{"compound": "K2W3O9", "space_group": "P-3m1", "system": "-1% uniaxial strain along [11-20]", "method": "DFT (PBE)", "density of states within about 0.4 eV of the Fermi level [states/eV per atom]": 0.164}
{"compound": "Nb5C6", "space_group": "P63/mcm", "system": "+5.4% shear strain between [11-20] and [0001]", "method": "DFT (PBEsol)", "density of states within about 0.4 eV of the Fermi level [states/eV per atom]": 0.331, "energy relative to the unstrained cell [meV/atom]": 16.14, "shear stress [GPa]": 8.157}